When TlBa2BiS4 [Cm] is calculated with an optimally tuned hybrid (PBE-based), the tuned short-range Fock exchange fraction α is 30.0 % and the spatial spread of the Wannier orbital on which the hybrid functional is tuned is 4.21 Å². We ran an optimally tuned hybrid (PBE-based) on the thallium chloride TlCl [Cmcm] and found that its tuned short-range Fock exchange fraction α is 35.1 % and its spatial spread of the Wannier orbital on which the hybrid functional is tuned is 2.02 Å².